DFT results

At the DFT (r2SCAN) level, AgPtSr$_2$ [Amm2] shows a DOS at E$_F$ with SOC of 0.42 per eV per atom.